First-principles data

* otherwise bromine-covered silicon (001)-(2×1) surface, reaction Si2H6(g) → SiH3* + SiH3* (dissociative adsorption) at the two atoms of one dimer (bare Si and bare Si), in-plane supercell area 2.36 nm²: HSE06-D3(BJ)//r²SCAN+rVV10 with a CCSD(T) cluster correction (remark: not checked against measurements) adsorption energy before reaction (negative if bound) -0.64 eV, reaction energy relative to the separated reactants -2.66 eV
* hydroxylated (101) face of α-cristobalite (SiO₂) bearing 4.9 Q³ silanols per nm², etch step (*O)3SiCl + H2O(g) → (*O)2SiCl(OH) + *OH (H2O breaking the Si-O back bond), A_cell = 1.63 nm²: RPBE//r²SCAN+rVV10 (remark: not checked against measurements) reactant adsorption energy (negative if bound) -0.33 eV, reaction energy from separated reactants to product 0.35 eV, ΔE_rxn (separated reactants → product, best site found) 0.27 eV